crystal	case	theory	remark	result
low-k organosilicate glass (SiCOH) with a 2:3 CH3:Si ratio (Si27C18O45H54 supercell)	one N2 molecule, at rest in the deepest energy well of a single cell, centered 3.12 Å from the closest atom of the undisturbed matrix, with a closest contact of 2.66 Å between N and H	r2SCAN+rVV10	the glass is a bond-switching model	net Bader charge on the molecule -0.01 e; molecular bond length 1.112 angstrom; largest single-atom displacement of the glass network 0.27 angstrom; glass strain energy 0.00 eV
scandium-doped wurtzite GaN (66.7% of cation sites)	fully relaxed, single Sc32Ga16N48 SQS, single domain	r2SCAN+rVV10	not checked against measurements	e33 piezoelectric coefficient 5.06 C/m2; e31 piezoelectric coefficient -0.89 C/m2; e15 piezoelectric coefficient -0.04 C/m2; substrate-clamped piezoelectric coefficient (e31,f) -4.86 C/m2
otherwise bare Si(001)-(2×1) strained +1.5% in plane	reaction SiH2* → SiH* + H* (decomposition of an adsorbed fragment; the group's H moves to a surface Si atom that is two bonds from its site) bridging the two atoms of one dimer (Si and Si), slab model with a 2.44 nm² lateral cell	r2SCAN+rVV10	-	transition-state interatomic distance of the H–Si bond made in the reaction 1.70 angstrom; TS bond length of the Si–H bond that is cleaved 2.08 angstrom; minimum possible magnitude of the imaginary frequency at the saddle point 882 cm-1
reaction Zn(C2H5)(hfac)* → Zn(hfac)* + C2H5* on Cu(111)	hfac: hexafluoroacetylacetonate	rev-vdW-DF2	-	Zn-C separation at the saddle point for the dissociating bond 2.70 angstrom; abs(ν_imag) at the TS, rigid slab 70 cm-1; Bader charge on the adsorbate in the transition state (net) -0.17 e; zero-point energy contribution to the forward activation barrier 0.00 eV
an extra Ga atom in fluorosilicate glass (SiOF) with 7% F	charge 0, mean over cells' lowest sites	DFT (r2SCAN)	not checked against measurements; the glass is a bond-switching model	E_sol (ref. bulk Ga) 2.59 eV; solution energy (atomic Ga reference) -0.25 eV
gas-phase reaction BiPh3 + NH3 → BiPh2(NH2) + C6H6	-	transition-state theory on PBE0-D3(BJ)	not checked against measurements; the barrier from the reactants' complex may be much higher	log10(k′/s⁻¹), with k′ the pseudo-first-order rate constant at 100 Pa co-reactant and 200 °C -13.9; log10(k′/s⁻¹), with k′ the pseudo-first-order rate constant at 100 Pa co-reactant and 300 °C -11.0; log10(k′/s⁻¹), with k′ the pseudo-first-order rate constant at 100 Pa co-reactant and 400 °C -8.9
the gas-phase dissociative electron attachment e⁻ + MeNH2 → CH3 + NH2⁻	parent molecule: methylamine	ωB97M-V//ωB97X-D3(BJ)	not checked against measurements	thermochemical onset at 0 K 2.91 eV
elementary step SiH2OH* + * → SiH2* + OH* on Ru(10-11)	-	harmonic transition-state theory on r2SCAN+rVV10//rev-vdW-DF2	the same calculation in rev-vdW-DF2 missed its lab check on barriers; the barrier may be far too high, as the path may not begin at the reactant's lowest pose; no saddle, as the path falls straight to the products	log10 k_fwd (s⁻¹) at 200 °C 0.9; log10 k_fwd (s⁻¹) at 300 °C 2.8; log10 k_fwd (s⁻¹) at 400 °C 4.1; base-10 logarithm of the per-site reverse rate constant in s⁻¹ at 300 °C and unit coverages 7.1
α-cristobalite SiO2(101) surface with 4.9 single silanol groups/nm²	reaction O-H* + SiHCl3 → O-SiCl3* + H2 (first ligand exchange), simulation box cross-sectional area: 1.63 nm2	transition-state theory on HSE06-D3(BJ)//r2SCAN+rVV10 with a CCSD(T) cluster correction	r2SCAN+rVV10 missed its lab check on barriers	log_10 r for barrier crossing from the gas phase (r in s⁻¹ per unoccupied site, p = 1 Torr, T = 100 °C) -14.6; log_10 r for barrier crossing from the gas phase (r in s⁻¹ per unoccupied site, p = 1 Torr, T = 200 °C) -11.4; log_10 r for barrier crossing from the gas phase (r in s⁻¹ per unoccupied site, p = 1 Torr, T = 300 °C) -9.3; log_10 r for barrier crossing from the gas phase (r in s⁻¹ per unoccupied site, p = 1 Torr, T = 400 °C) -7.7; log10 of the rate constant (s⁻¹) for reaction from the adsorbed state at 100 °C -9.4; log10 of the rate constant (s⁻¹) for reaction from the adsorbed state at 200 °C -5.0
InP	diffusion of interstitial Na, path: the lowest for long-range travel, charge +1	DFT (r2SCAN)	-	migration barrier 0.90 eV
β-Si3N4(0001) surface bearing 6.0 NH2 and 6.0 NH per nm², with adsorbed BCl3	not dissociated, surface concentration 0.67E14 cm-2	r2SCAN+rVV10	-	minimum B-N distance between adsorbate B and surface N 1.57 angstrom; length of the shortest N-H···Cl H-bond, measured from the surface H atom to the acceptor 2.52 angstrom; largest change in B-Cl bond length on adsorption 0.125 angstrom
stack of MoS2, MoS2 and WS2 (bottom to top) in AbA BaB CbC stacking	stacking written from the bottom layer up, anion sites capitalized, lattice mismatch fully accommodated by strain	DFT (LDA)	not checked against measurements	valence-band maximum (VBM) vs. vacuum above the slab -5.377 eV; EC − E_vac,top -4.393 eV